trigonal MgBeNH in No. 156 by r²SCAN -> density ρ 2.40 g/cc, decomposition energy (negative if stable) 119 meV per atom, energy of cohesion 3.90 eV/atom
Re10Ga11Si9 in P2 by r²SCAN -> density ρ 11.66 g/cc, decomposition energy (negative if stable) 33 meV per atom, energy of cohesion 5.23 eV/atom, D(E_F) 0.16 per eV per atom
K2SrBr4 in I-42d by r²SCAN -> density ρ 3.57 g/cc, decomposition energy (negative if stable) 19 meV per atom, energy of cohesion 3.42 eV/atom
tetragonal ThPS in No. 129 by r²SCAN -> density ρ 7.55 g/cc, decomposition energy (negative if stable) 24 meV per atom, energy of cohesion 5.86 eV/atom, D(E_F) 0.31 per eV per atom
NaLaSiSe4 in Ama2 by r²SCAN -> density ρ 4.53 g/cc, decomposition energy (negative if stable) -11 meV per atom, energy of cohesion 4.24 eV/atom
cubic CsFe(CN)₃ in No. 225 by r²SCAN+rVV10 -> density ρ 3.61 g/cc, decomposition energy (negative if stable) -2 meV per atom, energy of cohesion 5.65 eV/atom
cubic cesium sodium magnesium hydride CsNaMg₂H₆ in No. 225 by r²SCAN -> density ρ 2.61 g/cc, decomposition energy (negative if stable) 70 meV per atom, energy of cohesion 2.17 eV/atom
hexagonal lanthanum copper silicide LaCuSi in No. 194 by r²SCAN -> density ρ 5.95 g/cc, decomposition energy (negative if stable) -44 meV per atom, energy of cohesion 4.84 eV/atom, D(E_F) 0.25 per eV per atom
marcasite-type ruthenium diphosphide by r²SCAN+rVV10 -> density ρ 6.23 g/cc, decomposition energy (negative if stable) -78 meV per atom, energy of cohesion 5.30 eV/atom [experiment: density = 6.26 g/cm³ (loellingite, 298 K)]
trigonal NaBaPO₄ in No. 156 by r²SCAN -> density ρ 4.29 g/cc, decomposition energy (negative if stable) -4 meV per atom, energy of cohesion 5.41 eV/atom [experiment: NaBaPO4 (phase not stated): density = 4.27 g/cm³ (Eu-doped)]
rhombohedral Bi₂MgGeO₆ in No. 146 by r²SCAN -> density ρ 8.40 g/cc, decomposition energy (negative if stable) 49 meV per atom, energy of cohesion 4.51 eV/atom
Mo2N in I41/amd by r²SCAN -> density ρ 9.54 g/cc, decomposition energy (negative if stable) 44 meV per atom, energy of cohesion 5.67 eV/atom, D(E_F) 0.67 per eV per atom [experiment: density = 9.3 g/cm³ (β, tetragonal)]